{"compound": "slab of Si(110) whose top-layer atoms are each capped with one H", "system": "etch step (*Si)(*SiH)2SiH + H2(g) → (*Si)(*SiH)SiH2 + *SiH2 (H2 breaking the Si-Si chain bond), simulation box with 1.25 nm² in-plane area", "method": "HSE06-D3(BJ)//r2SCAN+rVV10", "remark": "r2SCAN+rVV10 missed its lab check on barriers", "reaction barrier measured from the adsorbed initial state [eV]": 2.92, "ΔE‡ measured from the separated reactants [eV]": 2.87, "reverse barrier height [eV]": 2.10}
{"compound": "α-cristobalite SiO2(101) with 4.9 single Si-OH groups per nm²", "system": "reaction O-Zr(C5H5)(NMe2)2* → O-Zr(C5H5)(NMeCH2)* + HNMe2 (hydrogen transfer between ligands; following O-H* + ZrCp(NMe2)3 → O-Zr(C5H5)(NMe2)2* + HNMe2; the grafted Zr is bonded to one O of the surface), slab model with a 1.63 nm² lateral cell", "method": "ωB97M-V//r2SCAN+rVV10", "remark": "not checked against measurements", "activation energy Ea [eV]": 1.63, "reverse barrier height with respect to the products in their adsorbed state [eV]": 1.01}
{"compound": "Si0.5Ge0.5(100)-2×1 with one H saturating the dangling bond of each dimer atom", "system": "etch step (*Ge)(*GeH)(*Si)SiH + HF(g) → (*GeH)(*Si)SiHF + *GeH (HF breaking the Si-Ge back bond), Si site, nearest neighbors before the step: H 1.49 Å, Si 2.36 Å, Ge 2.40 Å, Ge 2.45 Å, bond broken: 2.40 Å, cell area: 1.22 nm²", "method": "rev-vdW-DF2//r2SCAN+rVV10", "remark": "r2SCAN+rVV10 missed its lab check on barriers; one random arrangement of the alloy", "reaction barrier measured from the adsorbed initial state [eV]": 1.43, "ΔE‡ measured from the separated reactants [eV]": 1.22, "reverse barrier height [eV]": 1.48}